Relaxed structures from a DFT study of interstitial O at the threading screw (c-type) dislocation in GaN (P63mc)

They can include metastable forms and reference structures, such as a clean host or a free molecule. Learned potentials proposed many of the starting structures, and made any amorphous part.

The defect in the dipole's cell (Ga336N336O, charge +1, net moment 1 μB), relaxed in r2SCAN:
673
Lattice="17.5781 -19.2567 2.5678 20.6375 19.2567 -2.5087 0 0 10.3674" pbc="T T T"
N 15.413 13.251 -1.379
N 16.977 10.517 -1.332
N 23.311 10.568 -1.301
N 24.896 13.331 -1.287
N 20.14 10.552 -1.238
N 18.552 13.31 -1.176
N 21.723 13.325 -1.153
N 23.296 16.093 -0.983
Ga 13.748 8.681 -0.912
Ga 26.517 8.736 -0.884
N 20.124 16.08 -0.933
Ga 15.359 11.413 -0.787
Ga 15.341 5.942 -0.658
Ga 24.906 6.003 -0.679
Ga 16.944 8.688 -0.678
Ga 23.323 8.735 -0.665
Ga 24.924 11.48 -0.728
Ga 20.133 8.716 -0.595
Ga 18.539 11.453 -0.61
Ga 21.73 11.472 -0.591
Ga 16.945 14.196 -0.554
Ga 18.537 5.959 -0.509
Ga 21.725 5.98 -0.514
Ga 23.324 14.222 -0.502
Ga 23.308 3.243 -0.353
Ga 20.134 14.209 -0.447
Ga 16.946 3.21 -0.33
Ga 20.133 3.224 -0.283
N 4.253 3.242 -0.246
Ga 18.535 16.948 -0.219
Ga 21.715 16.963 -0.213
Ga 12.194 0.46 0.019
Ga 15.376 0.465 -0.011
Ga 18.554 0.469 -0.002
Ga 21.717 0.48 0
N 32.81 3.217 0.041
N 7.497 3.23 0.06
N 9.263 0.389 0.234
Ga 2.64 2.29 0.239
Ga 23.365 -2.272 0.37
Ga 5.831 2.286 0.357
Ga 34.471 2.274 0.41
N 28.189 -3.31 0.481
Ga 13.82 -2.284 0.48
N 9.052 5.948 0.502
N 31.224 5.961 0.49
Ga 26.548 -2.28 0.607
Ga 31.255 2.249 0.712
N 29.558 3.183 0.688
N 10.618 8.7 0.697
N 29.656 8.735 0.742
Ga 24.961 -5.038 0.775
N 8.945 -3.145 0.777
N 10.739 3.212 0.807
N 7.428 -5.923 0.922
Ga 12.24 -5.021 0.909
Ga 10.631 -2.242 0.938
Ga 9.051 2.383 0.873
Ga 7.394 5.029 0.874
Ga 32.878 5.035 0.865
N 28.06 5.976 0.936
N 12.22 5.942 0.972
N 13.789 8.694 1.043
Ga 10.648 -7.766 1.145
Ga 26.548 -7.824 1.08
N 26.482 8.74 1.071
Ga 28.1 -5.116 1.193
N 31.456 -3.297 1.168
N 29.85 -0.802 1.18
Ga 8.983 7.773 1.151
N 15.387 11.439 1.166
N 24.896 11.502 1.227
N 5.814 -3.163 1.319
N 26.421 3.269 1.33
Ga 29.703 5.031 1.327
N 15.367 5.919 1.299
N 24.874 5.993 1.275
N 16.96 8.687 1.275
N 23.301 8.737 1.288
N 18.548 11.466 1.344
Ga 9.062 -4.982 1.365
N 13.795 3.136 1.436
Ga 10.581 5.02 1.391
N 18.544 5.935 1.445
N 21.715 5.958 1.439
N 20.131 8.712 1.358
N 21.719 11.487 1.362
N 16.97 14.224 1.4
Ga 7.476 -7.766 1.501
Ga 29.736 -7.828 1.453
N 34.529 -3.176 1.547
Ga 29.713 -2.682 1.536
Ga 12.161 7.78 1.539
N 20.133 14.239 1.506
N 23.306 14.255 1.452
O 27.622 0.631 1.576
N 16.962 3.166 1.627
N 23.297 3.202 1.601
Ga 28.114 7.817 1.55
Ga 31.369 -5.141 1.711
N 7.165 -0.371 1.664
N 20.135 3.185 1.672
Ga 13.753 10.528 1.655
Ga 26.521 10.575 1.719
N 18.54 16.993 1.736
N 21.711 17.003 1.742
Ga 5.877 -5.029 1.788
N 4.173 -0.391 1.811
Ga 26.496 5.118 1.82
Ga 15.344 7.778 1.842
Ga 7.398 -2.252 1.891
N 1.046 -0.411 1.864
N 32.986 -0.377 1.904
N 36.125 -0.42 1.938
N 15.403 0.394 1.944
N 24.846 0.432 1.925
Ga 28.034 2.403 1.851
Ga 13.748 5.024 1.868
Ga 24.916 7.838 1.851
Ga 16.949 10.522 1.901
Ga 23.328 10.571 1.931
Ga 15.367 13.25 1.861
Ga 24.928 13.323 1.941
N 12.245 0.289 1.974
N 18.566 0.419 1.953
N 21.722 0.432 1.956
Ga 18.54 7.79 1.999
Ga 21.73 7.813 2.001
Ga 20.137 10.549 1.993
N 30.044 -0.006 2.059
Ga 12.225 2.218 2.052
Ga 16.943 5.04 2.096
Ga 23.32 5.076 2.078
Ga 18.542 13.285 2.054
Ga 21.732 13.306 2.077
Ga 4.254 -2.279 2.194
Ga 32.923 -2.306 2.19
N 2.628 2.353 2.195
Ga 20.134 5.055 2.159
Ga 23.324 16.058 2.245
N 15.405 -16.023 2.326
N 18.616 -16.019 2.261
N 17.008 -2.338 2.273
N 20.196 -2.328 2.253
N 23.39 -2.323 2.328
Ga 8.806 0.344 2.31
Ga 15.372 2.286 2.314
Ga 24.897 2.337 2.255
N 5.809 2.381 2.306
Ga 20.129 16.041 2.296
N 13.831 -2.362 2.431
Ga 18.549 2.3 2.391
Ga 21.726 2.314 2.385
N 34.474 2.349 2.375
N 17.006 -13.285 2.512
N 20.216 -13.282 2.515
N 18.609 -5.073 2.481
N 21.806 -5.067 2.527
N 18.61 -10.547 2.609
N 17.01 -7.812 2.631
N 20.212 -7.808 2.615
N 15.414 -5.081 2.583
N 26.62 -2.293 2.569
Ga 2.619 0.464 2.598
Ga 5.724 0.475 2.588
N 13.796 -13.284 2.669
N 23.427 -13.29 2.693
N 15.405 -10.549 2.69
N 21.817 -10.545 2.684
N 25.007 -5.047 2.73
Ga 16.989 -0.455 2.695
Ga 20.147 -0.447 2.694
Ga 23.291 -0.432 2.715
Ga 26.399 -0.395 2.723
Ga 34.593 0.446 2.717
Ga 37.699 0.457 2.685
N 31.315 2.5 2.694
Ga 17.027 -16.97 2.816
N 13.81 -7.816 2.798
N 23.413 -7.801 2.752
Ga 13.838 -0.461 2.751
N 8.967 2.271 2.829
N 7.423 5.06 2.827
N 32.873 5.136 2.82
N 25.016 -10.553 2.916
N 12.198 -10.538 2.918
N 12.229 -5.091 2.861
N 10.676 -2.422 2.898
Ga 31.747 0.696 2.887
N 26.6 -7.799 3.037
Ga 18.604 -3.204 2.972
Ga 21.783 -3.196 3.005
Ga 4.21 3.215 2.981
Ga 15.426 -14.218 3.14
Ga 18.613 -14.217 3.068
N 10.608 -7.769 3.102
Ga 15.436 -3.211 3.064
Ga 10.715 -0.536 3.107
N 9.031 7.765 3.108
Ga 21.796 -14.22 3.151
Ga 17.019 -11.466 3.244
Ga 20.203 -11.464 3.243
Ga 17.023 -5.96 3.202
Ga 20.201 -5.954 3.178
N 28.19 -5.046 3.155
Ga 24.977 -3.164 3.166
Ga 15.43 -8.715 3.345
Ga 18.612 -8.711 3.257
Ga 21.795 -8.708 3.321
Ga 23.383 -5.944 3.304
N 9.008 -4.989 3.326
Ga 7.38 3.179 3.273
Ga 32.95 3.289 3.265
N 29.643 5.046 3.284
Ga 13.831 -11.459 3.397
Ga 23.384 -11.47 3.404
N 29.781 -7.802 3.409
Ga 13.849 -5.973 3.385
Ga 12.298 -3.24 3.364
N 10.627 4.969 3.353
Ga 24.969 -8.717 3.538
N 7.432 -7.751 3.459
N 29.89 -2.459 3.455
N 12.203 7.75 3.496
N 28.069 7.803 3.507
Ga 12.237 -8.701 3.575
Ga 26.543 -5.956 3.611
N 13.787 10.527 3.61
Ga 10.648 -11.462 3.691
Ga 10.653 -5.93 3.729
N 31.405 -5.086 3.662
N 5.842 -4.978 3.746
Ga 28.152 -3.212 3.735
Ga 8.979 5.922 3.727
Ga 31.297 5.967 3.717
N 26.486 10.57 3.675
N 7.427 -2.17 3.85
N 27.993 2.277 3.779
N 13.794 4.984 3.825
N 26.463 5.06 3.776
N 15.375 7.763 3.797
N 24.892 7.813 3.804
N 15.373 13.305 3.811
Ga 9.063 -8.688 3.906
Ga 28.145 -8.723 3.873
Ga 29.669 3.226 3.885
Ga 10.57 8.693 3.924
N 16.963 10.536 3.853
N 20.135 10.556 3.947
N 23.309 10.569 3.884
N 24.893 13.332 3.897
Ga 29.737 -5.978 4.046
Ga 9.078 -3.163 3.982
N 12.24 2.175 3.997
Ga 10.564 3.135 3.999
N 16.964 5.011 4.05
N 23.303 5.046 4.032
N 18.551 7.78 3.952
N 21.722 7.799 3.954
Ga 29.702 8.731 3.97
N 18.541 13.317 4.009
N 21.718 13.328 4.032
Ga 7.477 -5.926 4.15
N 32.964 -2.273 4.14
N 4.253 -2.231 4.149
Ga 29.829 -0.66 4.1
N 20.137 5.029 4.112
N 24.878 2.292 4.211
Ga 12.152 5.927 4.199
Ga 28.11 5.984 4.166
N 23.291 16.095 4.201
N 15.38 2.246 4.268
N 18.555 2.265 4.345
N 21.725 2.277 4.339
Ga 13.747 8.692 4.27
Ga 26.519 8.736 4.3
N 20.112 16.086 4.252
Ga 31.357 -3.301 4.425
Ga 15.342 11.447 4.393
Ga 5.897 -3.174 4.544
N 5.85 0.536 4.52
Ga 15.341 5.946 4.526
Ga 24.914 5.999 4.508
Ga 16.938 8.7 4.504
Ga 23.323 8.735 4.519
Ga 24.923 11.481 4.456
N 16.971 -0.492 4.649
N 20.15 -0.483 4.648
N 2.65 0.503 4.551
N 37.685 0.494 4.639
Ga 26.504 3.267 4.552
Ga 20.131 8.719 4.589
Ga 18.533 11.459 4.574
Ga 21.728 11.473 4.593
Ga 16.932 14.207 4.63
N 13.772 -0.51 4.706
N 23.308 -0.476 4.668
N 26.415 -0.446 4.678
N 31.365 0.422 4.728
N 34.516 0.483 4.672
Ga 13.739 3.197 4.659
Ga 18.536 5.963 4.674
Ga 21.726 5.982 4.67
Ga 20.127 14.213 4.736
Ga 23.321 14.224 4.682
N 17.023 -16.915 4.774
Ga 34.521 -3.238 4.768
Ga 28.033 0.527 4.846
Ga 23.319 3.25 4.828
N 18.595 -3.227 4.927
Ga 7.507 -0.404 4.904
N 4.253 3.242 4.938
Ga 16.947 3.212 4.854
Ga 20.136 3.226 4.9
N 18.611 -14.17 5.022
N 15.388 -3.232 5.02
N 21.8 -3.223 4.961
Ga 4.264 -0.449 5.046
Ga 18.52 16.956 4.966
Ga 21.707 16.965 4.971
N 15.416 -14.17 5.096
N 21.805 -14.165 5.104
N 20.21 -5.963 5.132
N 25.017 -3.212 5.128
Ga 1.07 -0.462 5.097
N 10.462 -0.406 5.088
N 17.01 -11.435 5.197
N 20.211 -11.435 5.195
N 18.61 -8.7 5.21
N 17.004 -5.964 5.156
Ga 32.949 -0.529 5.156
Ga 36.112 -0.478 5.176
Ga 12.194 0.461 5.203
Ga 15.378 0.466 5.173
Ga 18.557 0.471 5.183
Ga 21.724 0.485 5.188
Ga 24.867 0.528 5.155
N 7.497 3.229 5.244
N 32.845 3.241 5.22
N 15.407 -8.695 5.298
N 21.816 -8.702 5.275
N 13.793 -5.96 5.34
N 23.419 -5.961 5.261
N 12.163 -3.205 5.327
N 13.814 -11.419 5.351
N 23.412 -11.448 5.357
N 9.262 0.388 5.419
Ga 2.641 2.289 5.424
Ga 18.619 -16.044 5.489
N 12.198 -8.695 5.531
N 25.015 -8.717 5.493
Ga 17.001 -2.284 5.503
Ga 20.186 -2.279 5.481
Ga 5.831 2.286 5.54
Ga 15.45 -16.045 5.552
N 10.608 -11.451 5.648
N 26.619 -5.954 5.566
Ga 23.372 -2.263 5.551
Ga 34.483 2.27 5.6
Ga 17.026 -13.292 5.742
Ga 20.202 -13.291 5.745
N 10.588 -5.931 5.688
Ga 18.607 -5.033 5.711
N 28.261 -3.154 5.684
Ga 13.821 -2.283 5.663
N 9.052 5.947 5.686
N 31.235 5.968 5.676
Ga 18.612 -10.539 5.84
N 28.196 -8.73 5.829
Ga 20.204 -7.786 5.845
Ga 15.423 -5.036 5.813
Ga 21.792 -5.03 5.756
Ga 26.554 -2.249 5.788
N 29.585 3.216 5.835
Ga 13.86 -13.265 5.898
Ga 23.38 -13.302 5.919
Ga 15.434 -10.531 5.921
Ga 21.795 -10.542 5.914
N 9.018 -8.693 5.862
Ga 17.02 -7.785 5.862
Ga 31.282 2.316 5.881
N 10.618 8.698 5.88
N 29.656 8.734 5.926
Ga 13.833 -7.785 6.028
Ga 23.388 -7.787 5.981
N 29.786 -5.956 5.999
Ga 24.972 -5.019 5.961
N 8.944 -3.144 5.961
N 10.739 3.211 5.991
Ga 24.978 -10.557 6.144
Ga 12.241 -10.532 6.146
N 7.427 -5.922 6.106
Ga 12.241 -5.02 6.093
Ga 10.631 -2.242 6.122
Ga 9.051 2.382 6.056
Ga 7.394 5.028 6.058
Ga 32.889 5.046 6.063
N 28.068 5.969 6.122
N 12.22 5.941 6.155
N 13.791 8.692 6.226
Ga 10.649 -7.763 6.329
Ga 26.564 -7.79 6.263
Ga 8.983 7.772 6.334
N 26.484 8.734 6.255
N 15.388 11.437 6.345
Ga 28.147 -5.003 6.371
N 31.345 -3.15 6.375
N 24.897 11.499 6.411
Ga 9.061 -4.981 6.549
N 5.812 -3.162 6.503
N 26.494 3.178 6.512
Ga 29.712 5.031 6.512
N 15.369 5.917 6.482
N 24.898 5.961 6.461
N 16.962 8.685 6.458
N 20.135 8.708 6.542
N 23.309 8.725 6.473
N 18.549 11.466 6.528
N 21.722 11.483 6.546
Ga 29.734 -7.798 6.636
N 13.797 3.135 6.62
Ga 10.581 5.019 6.575
N 18.548 5.932 6.628
N 21.726 5.949 6.624
N 16.971 14.23 6.585
N 23.307 14.254 6.636
Ga 7.476 -7.765 6.686
N 34.509 -3.166 6.727
Ga 12.162 7.779 6.722
Ga 28.114 7.812 6.734
N 20.135 14.238 6.689
Ga 29.723 -2.178 6.803
N 7.162 -0.371 6.848
N 16.968 3.164 6.811
N 23.329 3.184 6.787
Ga 13.756 10.525 6.836
Ga 31.317 -5.042 6.879
N 28.237 0.368 6.858
N 20.148 3.179 6.856
Ga 26.521 10.571 6.903
N 18.548 16.994 6.919
N 21.714 17.003 6.925
Ga 5.875 -5.028 6.972
N 4.166 -0.39 6.995
Ga 28.121 2.303 7.009
Ga 26.524 5.066 6.992
Ga 15.346 7.776 7.025
Ga 24.926 7.818 7.032
Ga 15.373 13.245 7.034
Ga 7.396 -2.252 7.075
N 1.028 -0.409 7.05
N 32.888 -0.378 7.103
N 36.074 -0.411 7.131
N 15.408 0.394 7.128
N 18.58 0.418 7.138
N 21.762 0.425 7.143
N 24.957 0.412 7.112
Ga 13.749 5.023 7.051
Ga 16.952 10.52 7.082
Ga 23.332 10.564 7.113
Ga 24.929 13.321 7.125
N 12.247 0.288 7.157
Ga 12.227 2.217 7.236
Ga 18.543 7.788 7.182
Ga 21.735 7.807 7.185
Ga 20.139 10.547 7.177
Ga 18.544 13.286 7.237
N 29.507 -0.258 7.267
Ga 16.946 5.038 7.279
Ga 20.14 5.051 7.342
Ga 23.332 5.062 7.262
Ga 21.734 13.303 7.26
N 18.618 -16.019 7.444
Ga 4.25 -2.279 7.378
N 20.203 -2.328 7.436
Ga 32.903 -2.296 7.378
N 2.622 2.352 7.379
Ga 23.326 16.058 7.428
N 15.411 -16.023 7.509
N 17.012 -2.338 7.457
N 23.407 -2.33 7.51
Ga 8.805 0.343 7.494
Ga 15.376 2.286 7.498
Ga 24.931 2.314 7.452
N 5.806 2.38 7.489
Ga 20.134 16.04 7.479
N 13.833 -2.362 7.615
Ga 18.556 2.299 7.575
Ga 21.742 2.309 7.569
N 34.449 2.345 7.558
N 17.008 -13.284 7.696
N 20.216 -13.282 7.698
N 18.611 -5.071 7.664
N 21.808 -5.067 7.71
N 18.611 -10.546 7.793
N 17.011 -7.81 7.814
N 20.212 -7.807 7.798
N 15.416 -5.08 7.766
N 26.637 -2.366 7.758
Ga 2.608 0.463 7.782
Ga 5.72 0.474 7.772
N 31.235 2.444 7.844
N 13.803 -13.277 7.855
N 23.427 -13.291 7.876
N 15.408 -10.546 7.875
N 21.816 -10.547 7.868
N 23.412 -7.805 7.935
N 25.005 -5.058 7.916
Ga 13.841 -0.461 7.934
Ga 16.997 -0.455 7.878
Ga 26.541 -0.451 7.875
Ga 20.168 -0.448 7.877
Ga 23.348 -0.439 7.894
Ga 34.501 0.449 7.907
Ga 37.669 0.456 7.867
Ga 31.361 0.559 7.87
Ga 17.03 -16.97 8.003
N 13.811 -7.814 7.982
N 12.229 -5.09 8.044
N 8.965 2.269 8.013
N 7.421 5.057 8.011
N 32.853 5.083 8.016
N 25.016 -10.556 8.099
N 12.201 -10.535 8.102
N 10.676 -2.422 8.081
N 26.6 -7.808 8.216
Ga 15.438 -3.21 8.248
Ga 18.608 -3.202 8.156
Ga 21.792 -3.194 8.188
Ga 4.206 3.212 8.164
Ga 15.429 -14.218 8.326
Ga 18.614 -14.217 8.252
Ga 21.796 -14.22 8.334
N 10.608 -7.769 8.286
N 28.203 -5.073 8.326
Ga 10.716 -0.536 8.29
N 9.028 7.759 8.291
Ga 17.02 -11.465 8.428
Ga 20.203 -11.464 8.426
Ga 18.612 -8.711 8.441
Ga 17.024 -5.959 8.386
Ga 20.202 -5.953 8.361
Ga 24.985 -3.178 8.362
Ga 32.883 3.207 8.446
Ga 15.431 -8.713 8.53
Ga 21.793 -8.71 8.505
Ga 23.381 -5.95 8.488
N 9.008 -4.99 8.509
Ga 12.299 -3.24 8.547
Ga 7.378 3.177 8.456
N 10.625 4.966 8.536
N 29.628 5.028 8.478
Ga 13.834 -11.455 8.583
Ga 23.383 -11.472 8.586
N 7.431 -7.752 8.643
N 29.784 -7.806 8.593
Ga 13.85 -5.972 8.568
Ga 24.969 -8.72 8.718
N 12.203 7.744 8.68
N 28.066 7.801 8.69
Ga 12.238 -8.699 8.759
Ga 26.548 -5.966 8.779
N 31.409 -5.087 8.828
N 29.908 -2.414 8.78
N 13.794 10.512 8.793
Ga 10.651 -11.458 8.875
Ga 10.653 -5.93 8.912
N 5.843 -4.979 8.93
Ga 28.182 -3.255 8.891
N 26.454 5.057 8.947
Ga 8.977 5.917 8.911
Ga 31.289 5.95 8.9
N 26.486 10.569 8.858
N 7.428 -2.17 9.033
N 27.939 2.268 8.978
N 13.794 4.981 9.009
N 15.378 7.756 8.981
N 24.892 7.813 8.985
Ga 9.062 -8.689 9.09
Ga 28.146 -8.725 9.054
Ga 29.627 3.212 9.091
N 18.556 7.773 9.135
N 21.724 7.796 9.138
Ga 10.568 8.681 9.108
Ga 29.747 -5.985 9.227
Ga 9.079 -3.163 9.165
N 12.239 2.174 9.181
Ga 10.562 3.132 9.182
N 16.965 5.008 9.233
N 23.301 5.038 9.215
Ga 29.701 8.726 9.153
Ga 7.477 -5.927 9.333
N 32.985 -2.256 9.328
N 4.255 -2.232 9.333
N 20.137 5.025 9.295
Ga 28.099 5.984 9.349
N 24.865 2.271 9.405
Ga 12.151 5.922 9.383
Ga 29.772 -0.631 9.463
N 15.378 2.244 9.451
N 18.552 2.263 9.528
N 21.718 2.272 9.521
Ga 31.406 -3.317 9.597
Ga 5.897 -3.174 9.728
N 2.651 0.504 9.733
N 5.851 0.537 9.704
Ga 26.465 3.288 9.748
N 16.968 -0.494 9.832
N 20.144 -0.487 9.829
N 23.292 -0.491 9.843
N 26.375 -0.537 9.823
N 31.362 0.48 9.815
N 37.685 0.496 9.819
Ga 13.738 3.195 9.843
N 13.771 -0.511 9.89
N 34.516 0.491 9.856
N 17.01 -16.915 9.958
Ga 34.529 -3.23 9.958
N 18.592 -3.229 10.11
N 21.794 -3.229 10.144
Ga 7.508 -0.403 10.087
Ga 27.875 0.579 10.074
N 18.606 -14.173 10.206
N 15.387 -3.234 10.204
Ga 4.264 -0.449 10.229
N 15.408 -14.178 10.28
N 21.801 -14.168 10.287
N 17.001 -5.967 10.34
N 20.205 -5.967 10.315
N 25.003 -3.235 10.323
Ga 1.07 -0.46 10.277
Ga 32.916 -0.481 10.29
Ga 36.109 -0.474 10.348
N 10.462 -0.407 10.271
Ga 24.855 0.494 10.334
N 17.006 -11.44 10.381
N 20.207 -11.438 10.379
N 18.607 -8.703 10.394
N 23.407 -5.973 10.444
N 23.406 -11.455 10.54
N 13.805 -11.438 10.537
N 15.403 -8.702 10.483
N 21.81 -8.708 10.459
N 13.792 -5.963 10.524
N 12.163 -3.206 10.511
Ga 15.427 -16.053 10.736
Ga 18.61 -16.047 10.673
N 12.196 -8.701 10.716
N 25.002 -8.736 10.674
N 26.586 -6.008 10.738
Ga 16.999 -2.285 10.686
Ga 20.183 -2.281 10.664
N 10.605 -11.463 10.833
Ga 17.018 -13.297 10.925
Ga 20.198 -13.294 10.928
N 10.588 -5.933 10.871
Ga 18.604 -5.036 10.894
Ga 21.787 -5.034 10.939
Ga 18.608 -10.542 11.023
N 9.018 -8.696 11.046
N 28.191 -8.744 11.012
Ga 17.017 -7.789 11.045
Ga 20.2 -7.789 11.029
Ga 15.421 -5.038 10.997
Ga 13.841 -13.291 11.081
Ga 23.376 -13.307 11.103
Ga 15.427 -10.541 11.105
Ga 21.791 -10.546 11.097
Ga 13.831 -7.788 11.212
Ga 23.382 -7.796 11.165
N 29.789 -5.989 11.189
Ga 24.972 -10.569 11.328
Ga 12.238 -10.541 11.33
